First-principles data

When Mg6Se5S in C2/m is calculated with r²SCAN+rVV10, the crystallographic density D_x is 4.00 g/cm^3, the energy above the lowest-energy combination of other phases is 6 meV per atom and the cohesive energy of the solid is 3.79 eV/atom.